Calculated properties

SevenNet-l3i5 (machine-learned potential) predicts that tetragonal aluminum orthoniobate (AlNbO4) (#88) has a B_0 of 210 GPa.
WC predicts that Pb2ZrTiO6 (Pmm2) (remark: doubtful) has an orientationally averaged effective hole mass (harmonic average) of 0.511 mₑ.
DFT (PBEsol) predicts that tetragonal Sr3HfTiO7 (#107) (-1% isotropic strain within the (110) plane) has an electron effective mass m* of 0.65 mₑ.
r2SCAN meta-GGA predicts that AlCu (R-3m) has an electronic DOS in a window of about ±0.2 eV centered on the Fermi energy of 0.311 states/eV per atom.